First-principles data

When an O atom (neighbours Zn at 1.97 Å (which has 4 O), In at 2.07 Å (5 O), Zn at 2.08 Å (5 O)) in amorphous indium-zinc oxide (1:5 In:Zn) (quenched sample no. 6, free of defects, convolved with a 1 eV broadening function, energies calibrated on the observed peak of ZnO) is calculated with r2SCAN with half a core hole (remark: such values missed their lab check; a learned potential made the glass), the O K-edge XAS peak position (5th of 5 peaks) is 546.0 eV.
We ran r2SCAN with half a core hole on an O atom (neighbours Zn at 1.87 Å (which has 4 O), Zn at 1.95 Å (4 O), In at 2.03 Å (5 O)) in amorphous In-Zn oxide (In:Zn = 1:1) (defect-free, quenched sample 5, 1 eV broadening, energy scale calibrated to ZnO's measured peak) (remark: such values missed their lab check; a learned potential made the glass) and found that its O K-edge XAS peak position (5th of 5 peaks) is 544.6 eV.
When an O atom (neighbours Ga at 1.83 Å (which has 4 O), Ga at 2.01 Å (6 O), In at 2.11 Å (5 O)) in amorphous indium-gallium oxide (1:1 In:Ga) (quenched sample no. 5, free of defects, convolved with a 1 eV broadening function, energies calibrated on the observed peak of ZnO) is calculated with r2SCAN with a full core hole (remark: such values missed their lab check; a learned potential made the glass), the O K-edge XAS peak position (5th of 5 peaks) is 542.5 eV.
We ran r2SCAN with a full core hole on an O atom (neighbours Ga at 1.81 Å (which has 4 O), Ga at 1.95 Å (5 O), In at 2.22 Å (6 O); 2.66 Å from the defect) at an O vacancy (charge 0; the missing O was bonded to 1 In and 3 Ga; nearest metals Ga at 1.6 Å, Ga at 1.7 Å, Ga at 2.3 Å, In at 2.7 Å and Ga at 3.2 Å) in amorphous indium-gallium oxide (1:2 In:Ga) (1 eV line broadening, absolute energy scale set by the measured peak of ZnO) (remark: such values missed their lab check; a learned potential made the glass) and found that its O K-edge XAS peak position (5th of 5 peaks) is 543.4 eV.
When an O atom (neighbours Ga at 1.86 Å (which has 5 O), Ga at 1.87 Å (4 O), Ga at 1.90 Å (5 O); 3.82 Å from the defect) at an O vacancy (charge 0; the missing O was bonded to 3 Ga; nearest metals Ga at 1.5 Å, Ga at 1.8 Å, Ga at 2.1 Å, Ga at 3.2 Å and Ga at 3.5 Å) in amorphous In-Ga oxide (In:Ga = 1:5) (1 eV broadening, energy scale calibrated to ZnO's measured peak) is calculated with r2SCAN with a full core hole (remark: such values missed their lab check; a learned potential made the glass), the O K-edge XAS peak position (5th of 5 peaks) is 545.5 eV.
We ran r2SCAN with a full core hole on an O atom (neighbours Zn at 1.95 Å (which has 4 O), In at 2.06 Å (6 O), In at 2.08 Å (5 O)) in amorphous In-Ga-Zn oxide (In:Ga:Zn = 3:1:2) (defect-free, quenched sample 7, 1 eV broadening, energy scale calibrated to ZnO's measured peak) (remark: such values missed their lab check; a learned potential made the glass) and found that its O K-edge XAS peak position (5th of 5 peaks) is 544.0 eV.